Calculations on VGe2 (I4/mmm) with AM05 (remark: doubtful: it includes the strain energy of another functional's geometry) yield a ΔE relative to Fddd of 0.220 meV/atom. With AM05, we obtain for NbSn2 (P6422) (remark: doubtful: it includes the strain energy of another functional's geometry) a ΔE relative to Fddd of 6.210 meV/atom.